When rhombohedral SnSi$_{6}$C$_{3}$ (R3m) is calculated with HSE, the density of states within about 0.2 eV of the Fermi energy is 0.127 states/eV per atom.
We ran LDA on monoclinic indium niobium bromide In$_{2}$NbBr$_{6}$ (C2/m) and found that its density of states within about 0.2 eV of the Fermi energy is 0.995 states/eV per atom.
When 4H-zinc(II) sulfide is calculated with GGA-PBEsol, the cell length a is 3.787 Å, the cell length c is 12.40 Å, the volumetric mass density is 4.204 g/cm^3, the average nearest-neighbor distance ⟨d$_{NN}$⟩ is 2.320 Å, the minimum distance from Zn to its nearest neighbors is 2.319 Å and the distance from Zn to its farthest first-shell neighbor is 2.325 Å. Experiment gives it a = 3.81, c = 12.45 Å (4H). Experiment gives ZnS (wurtzite 2H, P63mc) a density of 4.09 g/cm³ (X-ray density).
We ran PET-OMat-S (machine-learned potential) on tetragonal scandium rhodium platinum boride ScRh$_{2}$PtB (P4/mmm) and found that its bulk modulus K is 195 GPa.
When cubic CSe (P2$_{1}$3) is calculated with r²SCAN+D3(BJ), the second-order elastic constant C$_{11}$ is 1.07 GPa, the second-order elastic constant C$_{12}$ is 3.75 GPa and the second-order elastic constant C$_{44}$ is 2.24 GPa.
We ran LDA on orthorhombic niobium tungsten rhenium sulfide Nb$_{2}$WReS$_{8}$ (Pmm2) and found that its density of states within about 0.4 eV of the Fermi energy is 0.474 states/eV per atom.
When tetragonal Ca-Ag-Bi compound CaAgBi (P4/nmm) is calculated with GGA-PBEsol, the bulk modulus K is 48 GPa.
We ran DD-r²SCANH on trigonal Ba$_{3}$As$_{2}$S$_{8}$ (P$\bar{3}$m1) (+0.75% isotropic strain within the (0001) plane) and found that its calculated E$_{g}$ is 2.79 eV.
We ran HSE on BeZn2Se2Te (P3m1) (+1.5% biaxial strain in the (10-10) plane) and found that its calculated E$_{g}$ is 1.46 eV.
When brownmillerite C2A (at a pressure of 2 GPa) is calculated with GGA-PBEsol (remark: doubtful), the directionally averaged hole effective mass (harmonic mean) is 1.280 m_e.
We ran r²SCAN on FeRu3Al12 (Amm2) (-2.25% biaxial strain in the (001) plane) and found that its E$_{strain}$ is 13.56 meV atom⁻¹ and its mean in-plane stress σ$_{∥}$ (positive = tensile) is -5.836 GPa.
We ran LDA on tetragonal neptunium hexaboride (NpB$_{6}$) (P4/mmm) and found that its largest local spin magnetic moment μ$_{spin}$ is 3.507 μB.
When Te (P3121) (+2.4% uniaxial strain along [0001], other dimensions held) is calculated with TPSSh, the E$_{strain}$ is 4.091 meV atom⁻¹ and the longitudinal stress in uniaxial tension (+) or compression (−) is 1.603 GPa.
We ran PET-OMAD-S (machine-learned potential) on rhombohedral Pt-Ag compound Pt$_{4}$Ag$_{3}$ (R3) and found that its second-order elastic constant C$_{44}$ is 46.92 GPa, its Poisson's ratio (Hill) is 0.378, its v$_{L}$ (polycrystal) is 3.934 km s⁻¹, its transverse sound velocity v$_{t}$ of the polycrystalline aggregate is 1.743 km s⁻¹ and its Θ$_{D}$ (elastic) is 234.3 K.
When orthorhombic TiCu$_{2}$Se$_{2}$Te (Imm2) (-1.5% isotropic strain within the (001) plane) is calculated with r²SCANh, the calculated E$_{g}$ is 1.11 eV.
We ran r²SCAN on β-Pt$_{3}$Nb (at a pressure of 5 GPa) and found that its density of states within about 0.4 eV of the Fermi energy is 0.467 states/eV per atom.